Calculated properties

[r2SCAN meta-GGA] Ti4GaGe7 (space group C2): a-axis lattice constant = 5.181 Å, unit-cell parameter b = 5.181 Å, c = 14.49 Å
[r2SCAN meta-GGA] ZnGePAs (space group I212121), Si substituting for P, 1 in 8: a-axis lattice constant = 5.526 Å, unit-cell parameter b = 5.575 Å, c = 11.04 Å, ⟨dNN⟩ (dopant site, 4-fold coordination) = 2.383 Å, change in average atomic volume = 0.411 %